Calculated properties

formula	space group	system	observed	theory	remark	result
CoFe3B2	Fmm2	(110) face, 3.6 Å thick film	-	MACE-MPA-0 (machine-learned potential)	-	surface formation energy 2.68 J m⁻²
AgSiF6	P-1	atomically thin sheet, number of layers: 2	-	PBE+D3(BJ)	-	average DOS within approximately ±0.2 eV of the Fermi level 0.660 states/eV per atom
ordered Cd0.5Zn0.5O	Pmm2	neutral Cd vacancy (V_Cd), biaxial ε_∥ = +1%, (100) plane in the ordered lattice's basis, cell size 32 atoms	-	PBEsol	doubtful: the moment doesn't fit the electron count, so bands are partly filled on this k-mesh	total spin magnetic moment of the cell 1.896 Bohr magnetons; largest atomic spin magnetic moment 0.244 Bohr magnetons
Ga3Al2PAs4	R3m	-	-	GFN1-xTB (tight binding)	-	Hill shear modulus 31.22 GPa; Hill Young's modulus E_H 80.10 GPa; elastic stiffness c11 109.1 GPa; elastic stiffness c12 40.50 GPa; elastic stiffness c13 34.35 GPa; elastic stiffness c33 116.9 GPa
ordered Na0.5Li0.5H	P4/mmm	-	-	PBEsol	-	mass density 1.198 g/cc; ⟨d_NN⟩ 2.224 Å; mean Li–neighbor distance (6 nearest neighbors) 2.229 Å; mean Na–neighbor distance (6 nearest neighbors) 2.229 Å
NiAsP	Pca21	(010) face, 16.7 Å thick film	-	r²SCAN	-	surface formation energy 0.88 J m⁻²
Li2O	Fm-3m	-	formation enthalpy = -599 kJ/mol (298 K)	MACE-MPA-0+D3(BJ) (machine-learned potential)	-	formation enthalpy -2.06 eV atom⁻¹
zinc blende GaSb	F-43m	Sn-on-Sb substitution (Sn_Sb), 1 in every 16 substituted	-	PBE+D3(BJ)	-	calculated HOMO-LUMO gap 0.000 eV